DFT results

monoclinic HfO₂ (No. 14), S substitutional on O complexed with an Y substitutional on Hf, charge 0, spin 1/2, on the O site with 3 Hf at a mean 2.08 Å, about C1 symmetry, nucleus: Hf with 6 O at 2.05 to 2.24 Å and 1 S at 2.44 Å, 2.44 Å from the atom with the most spin
functional: HSE06
remark: this charge is never the stable one; the isotropic part lacks core polarization
isotropic hyperfine coupling constant of ¹⁷⁷Hf: 6.89 MHz
¹⁷⁷Hf dipolar HFC A_dip (A∥ = A_iso + 2A_dip): 2.87 MHz